DFT results

cubic Cu [Fm-3m], cleavage along a (111) plane doped with Ru at Cu sites, Ru areal density 6.03 nm⁻², i.e. 1 per 3 in-plane primitive cells, uncharged cell, interlayer spacing 2.06 Å at the cut
functional: PBEsol on rescaled r2SCAN geometries
remark: not checked against measurements; may be of another magnetic state
relaxed work of separation (both faces together): 3.52 J/m²

orthorhombic Si2N2O [Cmc21], (100) cleavage, sinoite structure, axes c < b < a, a cut that shares one atomic plane's atoms between the two sides, with O outermost on both sides, reconstructed in a cell of 7.33 × 7.33 Å at 97°
functional: HSE06 on r2SCAN geometries
remark: not checked against measurements; may depend on the slab's thickness; the clean faces are a reconstruction, which may need heat to form; the slab may have begun to change phase, so it may depend on the thickness
relaxed work of separation (both faces together, for the lowest structure found in r2SCAN): 4.15 J/m²

Cu3Au [Pm-3m], cleavage on the (100) plane, L12 structure, cut between atomic planes 1.87 Å apart, with Cu outermost on one side and Cu and Au on the other
functional: RPBE on rescaled r2SCAN geometries
remark: not checked against measurements
relaxed work of separation (both faces together, in the 1×1 cell): 2.16 J/m²
rigid work of separation (both faces together, unrelaxed): 2.20 J/m²
peak traction (in rigid separation, estimated at r2SCAN's peak opening): 16.4 GPa

hexagonal ZrB2 [P6/mmm], (10-10) cleavage, AlB2-type, stepped cleavage, 3.17 × 7.10 Å surface cell
functional: PBEsol on rescaled r2SCAN geometries
remark: not checked against measurements; may be of another magnetic state
relaxed work of separation (both faces together, for the lowest structure found in r2SCAN): 7.89 J/m²

orthorhombic Mo2C [Pbcn], (010) cleavage, ζ-Fe2N type, a < c < b, cleaved between planes 1.54 Å apart, mixed Mo/C termination on both faces
functional: r²SCAN
remark: not checked against measurements; r2SCAN probably overstates the clean faces' magnetism
relaxed work of separation (both faces together, in the 1×1 cell): 6.19 J/m²
rigid work of separation (both faces together, unrelaxed): 7.33 J/m²
peak traction (in rigid separation): 47.6 GPa
opening at the peak traction: 0.6 Å
rigid work of separation per broken bond: 2.81 eV

cubic Ir [Fm-3m], cleavage along a (111) plane doped with Ge at Ir sites, Ge areal density 3.91 nm⁻², i.e. 1 per 4 in-plane primitive cells, uncharged cell, interlayer spacing 2.22 Å at the cut
functional: RPBE on rescaled r2SCAN geometries
remark: not checked against measurements
relaxed work of separation (both faces together): 3.51 J/m²

rhombohedral Bi [R-3m], (10-11) cleavage, A7-type, interlayer spacing of 2.01 Å at the cleavage plane
functional: RPBE on rescaled r2SCAN geometries
remark: not checked against measurements; may depend on the slab's thickness
relaxed work of separation (both faces together, in the 1×1 cell): 0.651 J/m²

TiSi2 [Cmcm], cleavage on the (011) plane, C49 structure, axes a < c < b, a corrugated cut whose sides interlock by 0.40 Å, with Si outermost on both sides
functional: PBEsol on rescaled r2SCAN geometries
remark: not checked against measurements
relaxed work of separation (both faces together, in the 1×1 cell): 3.76 J/m²

hexagonal Ru [P63/mmc], cleavage along a (0001) plane doped with Cu at Ru sites, Cu areal density 7.9 nm⁻², i.e. 1 per 2 in-plane primitive cells, uncharged cell, interlayer spacing 2.13 Å at the cut
functional: r2SCAN+rVV10 on r2SCAN geometries
remark: not checked against measurements; r2SCAN probably overstates the clean faces' magnetism
relaxed work of separation (both faces together): 5.52 J/m²

NbAl3 [I4/mmm], cleavage on the (101) plane, D022 structure, with a stepped cut in a cell of 5.07 × 7.42 Å at 73°
functional: r2SCAN+rVV10 on r2SCAN geometries
remark: not checked against measurements; r2SCAN probably overstates the clean faces' magnetism
relaxed work of separation (both faces together, for the lowest structure found in r2SCAN): 4.56 J/m²

SnO2 [P42/mnm], cleavage on the (101) plane, rutile-type structure, cut between atomic planes 1.03 Å apart, with O outermost on both sides
functional: PBEsol on rescaled r2SCAN geometries
remark: not checked against measurements
relaxed work of separation (both faces together, in the 1×1 cell): 3.14 J/m²
rigid work of separation (both faces together, unrelaxed): 3.88 J/m²
peak traction (in rigid separation, estimated at r2SCAN's peak opening): 33.1 GPa

cubic Mo [Im-3m], cleavage along a (100) plane doped with Sc at Mo sites, Sc areal density 2.52 nm⁻², i.e. 1 per 4 in-plane primitive cells, uncharged cell, interlayer spacing 1.58 Å at the cut
functional: r²SCAN
remark: not checked against measurements; r2SCAN probably overstates the clean faces' magnetism
relaxed work of separation (both faces together): 6.17 J/m²

tetragonal BaTiO3 [P4mm], (001) cleavage, tetragonal perovskite structure, cut at a 1.97 Å interplanar spacing, O and Ba terminations on opposite sides
functional: PBEsol on rescaled r2SCAN geometries
remark: not checked against measurements; may be of another magnetic state; in r2SCAN the structure is unstable, or nearly so, even before it's strained; may depend on the slab's thickness
relaxed work of separation (both faces together, in the 1×1 cell): 2.48 J/m²
rigid work of separation (both faces together, unrelaxed): 2.94 J/m²

hexagonal Mg [P63/mmc], (10-11) cleavage, fracture between adjacent planes of atoms initially 2.02 Å apart
functional: RPBE on rescaled r2SCAN geometries
remark: not checked against measurements
relaxed work of separation (both faces together, in the 1×1 cell): 1.185 J/m²
rigid work of separation (both faces together, unrelaxed): 1.192 J/m²
peak traction (in rigid separation, estimated at r2SCAN's peak opening): 6.84 GPa

tetragonal TiAl [P4/mmm], (101) cleavage, CuAu-I type, split between planes spaced 1.42 Å apart, Ti and Al in the top layer of each half
functional: RPBE on rescaled r2SCAN geometries
remark: not checked against measurements; may be of another magnetic state
relaxed work of separation (both faces together, in the 1×1 cell): 3.77 J/m²
rigid work of separation (both faces together, unrelaxed): 3.84 J/m²
peak traction (in rigid separation, estimated at r2SCAN's peak opening): 22.5 GPa